Q: What does HSE06 on r²SCAN+rVV10 geometries give for a 5-layer stack of BN in Ab Bc Cb Bc Cb stacking (site letters run upward through the stack, cations lowercase and anions uppercase) (remark: not checked against measurements)?
A: The E_CBM(M) − E_vac (top side) is -1.048 eV, the fraction of the CBM probability density in layer 1 from the bottom is 6 %, the fraction of the CBM probability density in layer 2 from the bottom is 23 %, the fraction of the CBM probability density in layer 3 from the bottom is 39 %, the fraction of the CBM probability density in layer 4 from the bottom is 25 % and the fraction of the CBM probability density in layer 5 from the bottom is 6 %.

Task: estimate the r²SCAN+rVV10 result for a 5-layer stack of WSe2 in AbA BcB CaC AcA CaC stacking (site letters run upward through the stack, cations lowercase and anions uppercase) (remark: not checked against measurements).
Answer: conduction band edge E_c at 0.53 of the Γ–K distance from the zone center, relative to the vacuum level on the upper side -3.851 eV, fraction of the CBM probability density in layer 1 from the bottom 14 %, fraction of the CBM probability density in layer 2 from the bottom 27 %, fraction of the CBM probability density in layer 3 from the bottom 28 %, fraction of the CBM probability density in layer 4 from the bottom 23 % and fraction of the CBM probability density in layer 5 from the bottom 8 %

Q: What does rev-vdW-DF2 with spin-orbit coupling give for a 5-layer stack of H-MoTe2 in AbA CaC AbA CaC AbA stacking (sites lettered from the bottom, anions in capitals) (remark: not checked against measurements)?
A: The conduction band edge E_c at 0.63 of the Γ–K distance from the zone center, relative to the vacuum level on the upper side is -4.177 eV, the fraction of the CBM probability density in layer 1 from the bottom is 8 %, the fraction of the CBM probability density in layer 2 from the bottom is 27 %, the fraction of the CBM probability density in layer 3 from the bottom is 28 %, the fraction of the CBM probability density in layer 4 from the bottom is 27 % and the fraction of the CBM probability density in layer 5 from the bottom is 8 %.

Q: What does HSE06 on r²SCAN+rVV10 geometries give for a 5-layer stack of InSe in AbbA BccB AbbA BccB AbbA stacking (site letters run upward through the stack, cations lowercase and anions uppercase) (remark: not checked against measurements)?
A: The CBM at Γ vs. vacuum (top surface) is -4.453 eV, the fraction of the CBM probability density in layer 1 from the bottom is 13 %, the fraction of the CBM probability density in layer 2 from the bottom is 24 %, the fraction of the CBM probability density in layer 3 from the bottom is 27 %, the fraction of the CBM probability density in layer 4 from the bottom is 24 % and the fraction of the CBM probability density in layer 5 from the bottom is 13 %.